Simulation summary

| Compound | Symmetry | System | Theory | Remark | Result | lab value |
|---|---|---|---|---|---|---|
| SnGe13 | Imm2, no. 44 | neutral germanium vacancy defect (site 2 of 7), 28-site supercell, μ_Ge at the Ge-rich limit | DFT-LDA | - | formation enthalpy 1.79 eV | - |
| Y4PtAl3 | Pmm2, no. 25 | neutral yttrium vacancy defect (next to 6 Al and 1 Pt), relative to the pure elements, supercell of 32 atoms | r²SCAN-L | doubtful: it includes the strain energy of another functional's geometry | formation enthalpy 2.68 eV | - |
| Cs2ZrCl6 | Fm-3m, no. 225 | (110) surface, film thickness 14.6 Å | HSE06 hybrid DFT | - | surface formation energy 0.08 J m⁻² | - |
| Ba2AuIn4Ge3 | C222, no. 21 | antimony replacing germanium (4-fold site), substituted fraction x = 1/9 | r2SCAN meta-GGA | - | energy of substitution -0.17 eV | - |
| Mn5Fe3 | Cmmm, no. 65 | - | DFT (PBEsol) | doubtful | lattice parameter a 6.929 Å; unit-cell parameter b 6.936 Å; unit cell dimension c 3.469 Å | - |
| InGa4Bi | - | slab model of the (11-20) surface, thickness ~7 Å, Zn replacing the outermost Ga atoms | HSE06 hybrid DFT | - | D(E) averaged from about 0.2 eV below to about 0.2 eV above E_F 0.430 states/eV per atom | - |
| Hf2Pt9Zn | P4/mmm, no. 123 | - | r2SCAN meta-GGA | - | lattice parameter a 3.980 Å; unit cell dimension c 11.84 Å | - |
| La4YGa5 | P4/mmm, no. 123 | (101) surface, film thickness 10.8 Å | PET-OMat-S (machine-learned potential) | - | surface formation energy 0.97 J m⁻² | - |
| TiNi2Ga | P4/mmm, no. 123 | neutral nickel on the titanium site, 32-atom simulation cell | DFT (PBEsol) | - | D(E) averaged from about 0.4 eV below to about 0.4 eV above E_F 0.748 states/eV per atom | - |
| Hf2PtNiSi2 | R3m, no. 160 | - | DFT (PBEsol) | - | directionally averaged hole effective mass (harmonic mean) 0.717 m_e; G_VRH 77.81 GPa; Hill-averaged Young's modulus 202.3 GPa; C11 272.0 GPa; C12 120.7 GPa; C13 110.6 GPa | - |
| ScNiSi3 | Cmmm, no. 65 | neutral silicon vacancy defect (site 3 of 3), 50-atom simulation cell | HSE06 hybrid DFT | - | D(E) averaged from about 0.4 eV below to about 0.4 eV above E_F 0.232 states/eV per atom | - |
| Ca2Au2Al | C2/c, no. 15 | (100) surface, film thickness 19.7 Å | DFT (PBEsol) | - | workfunction 2.81 eV | - |
| La4SnAsS2 | P2/m, no. 10 | neutral lanthanum vacancy defect (next to 1 As, 3 S and 2 Sn), 32-atom simulation cell | r2SCAN meta-GGA | - | mean outward NN displacement Δr around the defect 0.015 Å; largest host-atom relaxation distance 0.218 Å | - |
| LaRhSi | P213, no. 198 | (001) surface, film thickness 9.5 Å | HSE06 hybrid DFT | - | calculated energy gap 0.00 eV | bulk LaRhSi (cubic, P213): band gap 0 eV (a metal, no gap) |
| Na2BiSbTe4 | P2/m, no. 10 | neutral tellurium vacancy defect (next to 2 Bi, 3 Na and 1 Sb), 32-atom simulation cell | DFT (PBEsol) | - | calculated largest spacing between adjacent energy levels near the Fermi level 0.524 eV; calculated E_gap (HOMO-LUMO) 0.524 eV | - |
| Te | Pm-3m, no. 221 | (111) surface, film thickness 9.1 Å | DFT-LDA | - | workfunction 4.68 eV | Te (P3121): work function 4.7 eV (contact potential) |